| compound | symmetry | method | remark | energy of mixing from Li3N and Li3P in the P6/mmm structure [meV/atom] |
|---|---|---|---|---|
| Li<sub>9</sub>PN<sub>2</sub> | R-3m | DFT-LDA | doubtful: it includes the strain energy of another functional's geometry | 60.70 |